First-principles data

Gd1 O4 V1 (space group P4/nbm) | DFT (r2SCAN) | energy above the convex hull 75 meV atom⁻¹ | cohesive energy (E_coh) 6.52 eV per atom | theoretical density 6.24 g/cm^3 [experimental value: Gd1 O4 V1 (I41/amd): density 5.47 g/cm³ (single crystal)]
C₄H₂N₂O₄ (space group P2₁2₁2₁) | r²SCAN+rVV10 | energy above the convex hull 176 meV atom⁻¹ | cohesive energy (E_coh) 5.35 eV per atom | theoretical density 2.07 g/cm^3